Q: What does r²SCAN give for OsTiLi2O6 (space group R3)?
A: The total magnetic moment per atom is 0.00 μ_B/atom.

Q: What does r²SCAN give for In2Fe3La12 (space group I4/mmm)?
A: The total magnetic moment per atom is 0.00 μ_B/atom.

Q: What does r²SCAN+rVV10 give for C14H12CuN2O10 (space group P-1)?
A: The total magnetic moment per atom is 0.03 μ_B/atom.

Task: estimate the r²SCAN+U result for CuLuB5O10 (space group Ibam).
Answer: total magnetic moment per atom 0.06 μ_B/atom

Q: What does r²SCAN give for CaSr3Ba3 (space group P6_3/m)?
A: The total magnetic moment per atom is 0.01 μ_B/atom.

Q: What does r²SCAN give for WMgEuSrO6 (space group F-43m)?
A: The total magnetic moment per atom is 0.70 μ_B/atom.

Task: estimate the r²SCAN result for MnCa4N4 (space group P-1).
Answer: total magnetic moment per atom 0.00 μ_B/atom

Q: What does r²SCAN give for Cr2Pd4Pt3 (space group C2/m)?
A: The total magnetic moment per atom is 0.00 μ_B/atom.

Q: What does r²SCAN give for Pd4Ni3Fe (space group C2/m)?
A: The total magnetic moment per atom is 0.89 μ_B/atom.

Q: What does r²SCAN give for Sc3CeLi4S8 (space group R-3m)?
A: The total magnetic moment per atom is 0.06 μ_B/atom.

Task: estimate the r²SCAN result for Ti3NTe (space group Cmcm).
Answer: total magnetic moment per atom 0.07 μ_B/atom

Q: What does r²SCAN give for Pd21Mn11 (space group P4/mmm)?
A: The total magnetic moment per atom is 0.66 μ_B/atom.